Calculated properties

PtTa2Te2Se4 (C2/m) was studied in optB88-vdW (remark: doubtful: it includes the strain energy of another functional's geometry), where its mixing enthalpy with respect to C2/m PtTa$_{2}$Se$_{6}$ and C2/m PtTa$_{2}$Te$_{6}$ equals -15.56 meV per atom.